Calculated properties

Task: estimate the LDA result for polar orthorhombic (Pca21) Hf0.75Zr0.25O2 with Ca on 3.12% of the cation sites and compensating vacancies on 1.56% of the O sites (stress-free, one quasi-random Hf23Zr8CaO63 cell, single domain, axis 1 the long one and 3 along the polarization as counted from fluorite) (remark: not checked against measurements).
Answer: piezoelectric constant d33 -2.7 pm/V, piezoelectric constant d31 -0.5 pm/V, piezoelectric constant d32 -2.5 pm/V, piezoelectric constant d15 -1.3 pm/V, piezoelectric constant d24 7.7 pm/V and piezoelectric constant d33,f of a clamped film (along c) -3.71 pm/V

Q: What does HSE06 give for wurtzite GaN with 4.17% Sr and 4.17% Ge on the cation sublattice (stress-free, one quasi-random Ga44Sr2Ge2N48 cell, single domain) (remark: the same calculation in r2SCAN+rVV10 missed its lab check)?
A: The piezoelectric constant d33 is 2.8 pm/V, the piezoelectric constant d31 is -1.4 pm/V, the piezoelectric constant d15 is -3.4 pm/V and the piezoelectric constant d33,f of a clamped film (along c) is 2.06 pm/V.

Task: estimate the r²SCAN+rVV10 result for polar orthorhombic (Pca2_1) HfO2, La on 3.12% of cation sites, Y on 3.12% of cation sites, compensating O vacancies on 1.56% of O sites (stress-free, one quasi-random Hf30LaYO63 cell, single domain, axis 1 the long one and 3 along the polarization as counted from fluorite) (remark: not checked against measurements).
Answer: piezoelectric constant d33 -2.5 pm/V, piezoelectric constant d31 -2.0 pm/V, piezoelectric constant d32 -2.6 pm/V, piezoelectric constant d15 -2.4 pm/V, piezoelectric constant d24 6.1 pm/V and piezoelectric constant d33,f of a clamped film (along c) -3.93 pm/V

Task: estimate the LDA result for cation–anion codoped Pca2₁ Hf0.5Zr0.5O2 (La on 6.25% of cation sites, H on 3.12% of anion sites) (stress-free, one quasi-random Hf15Zr15La2O62H2 cell, single domain, axis 1 the long one and 3 along the polarization as counted from fluorite) (remark: not checked against measurements).
Answer: piezoelectric constant d33 -3.5 pm/V, piezoelectric constant d31 -1.1 pm/V, piezoelectric constant d32 -2.2 pm/V, piezoelectric constant d15 -1.8 pm/V, piezoelectric constant d24 7.3 pm/V and piezoelectric constant d33,f of a clamped film (along c) -4.68 pm/V

Task: estimate the PBEsol result for Zn,Mo-codoped polar orthorhombic ZrO2 (Pca2₁) with 6.25% Zn and 6.25% Mo on the cation sites (stress-free, one quasi-random Zr28Zn2Mo2O64 cell, single domain, axis 1 the long one and 3 along the polarization as counted from fluorite) (remark: not checked against measurements).
Answer: piezoelectric constant d33 -2.4 pm/V, piezoelectric constant d31 -6.5 pm/V, piezoelectric constant d32 -3.3 pm/V, piezoelectric constant d15 -4.6 pm/V, piezoelectric constant d24 12.0 pm/V and piezoelectric constant d33,f of a clamped film (along c) -5.23 pm/V

Q: What does HSE06 give for wurtzite-structure ZnS with 33.3% of its cation sites occupied by Mg (stress-free, one quasi-random Zn32Mg16S48 cell, single domain) (remark: not checked against measurements)?
A: The piezoelectric constant d33 is 4.3 pm/V, the piezoelectric constant d31 is -2.2 pm/V, the piezoelectric constant d15 is -5.6 pm/V and the piezoelectric constant d33,f of a clamped film (along c) is 2.67 pm/V.

Task: estimate the PBEsol result for wurtzite-structure ZnS with 16.7% of its cation sites occupied by Mg (stress-free, one quasi-random Zn40Mg8S48 cell, single domain) (remark: not checked against measurements).
Answer: piezoelectric constant d33 3.3 pm/V, piezoelectric constant d31 -1.9 pm/V, piezoelectric constant d15 -5.0 pm/V and piezoelectric constant d33,f of a clamped film (along c) 2.00 pm/V

Q: What does LDA give for wurtzite GaN with 12.5% Mg and 12.5% Sn on the cation sublattice (stress-free, one quasi-random Ga36Mg6Sn6N48 cell, single domain) (remark: the same calculation in r2SCAN+rVV10 missed its lab check)?
A: The piezoelectric constant d33 is 4.6 pm/V, the piezoelectric constant d31 is -2.2 pm/V, the piezoelectric constant d15 is -4.3 pm/V and the piezoelectric constant d33,f of a clamped film (along c) is 3.28 pm/V.